Simulation summary

We ran MACE-MPA-0 (machine-learned potential) on Mg2CuAlS4 (I-42m) and found that its volume per atom is 20.9 Å³/atom.